We ran DFT (PBEsol) on Sn-site Bi (site 1 of 2) in SnSi3C2Ge2 (Pm, monoclinic) (on 1 of 4 sublattice sites) and found that its substitutional energy is 1.61 eV. We ran r2SCAN+rVV10 on Si-site Ir in Ni2SiO4 (Fd-3m, cubic) (on 1 of 4 sublattice sites) and found that its substitutional energy is 9.02 eV.